DFT results

We ran PBE on Al2 Sn1 [Immm] (at 3 gigapascals) and found that its lattice parameter a is 3.042 Å, its lattice constant b is 3.897 Å, its lattice parameter c is 10.03 Å, its mass density is 4.825 g cm⁻³, its mean nearest-neighbor separation is 2.882 Å and its minimum first-shell distance around Sn is 3.042 Å.